Within ωB97X-D3(BJ), the transition state for the gas-phase ligand-exchange reaction Ta(CH3)3Cl2 + Zn(C2H5)2 → Ta(C2H5)(CH3)2Cl2 + Zn(C2H5)(CH3) (singlet channel, step 2 out of 2) is found to have a r_Ta–C (bond cleaved in the reaction) of 2.39 Å, a tantalum-carbon bond order from Mayer analysis for the bond that the reaction breaks of 0.62, a r_Zn–C (bond cleaved in the reaction) of 2.49 Å, a zinc-carbon bond order from Mayer analysis for the bond that the reaction breaks of 0.14, a r(Ta–C) for the bond made in the reaction of 2.23 Å and a Mayer bond order of the new Ta–C bond made by the reaction of 0.95.

Within ωB97X-D3(BJ), Ta(CH3)3Cl2 + SiHCl → Ta(SiHClCH3)(CH3)2Cl2 (insertion, gas phase) is found to have a Ta–C bond distance (reacting bond, first reactant) of 2.14 Å, a Mayer bond order of the reacting Ta-C bond in the first reactant of 1.10 and a Hirshfeld charge of Ta in the first reactant of 0.68 e.

the transition state of the gas-phase protolysis TaH3Cp2 + N2H4 → TaH3(NH2NH)Cp + CpH (on the singlet potential energy surface) was studied in ωB97X-D3(BJ), where its d(Ta–C) of the breaking bond equals 2.96 Å, its MBO of the breaking Ta–C bond equals 0.37, its d(H–N) of the breaking bond equals 1.44 Å, its MBO of the breaking H–N bond equals 0.31, its interatomic distance R(Ta-N) of the incipient bond equals 2.15 Å and its BO_Mayer(Ta–N) of the forming bond equals 1.15.

Within ωB97X-D3(BJ), the transition state of the gas-phase ligand exchange TaH3Cp2 + Al(CH3)3 → TaH3(CH3)Cp + Al(CH3)2Cp (on the singlet potential energy surface) is found to have a d(Ta–C) of the breaking bond of 2.44 Å, a MBO of the breaking Ta–C bond of 1.17, a d(Al–C) of the breaking bond of 2.35 Å, a MBO of the breaking Al–C bond of 0.40, an interatomic distance R(Ta-C) of the incipient bond of 2.37 Å and a BO_Mayer(Ta–C) of the forming bond of 0.74.